compound, space group, method, volume [Å³/atom]
monoclinic PdSi2As2, P21/c, GGA-PBEsol, 18.1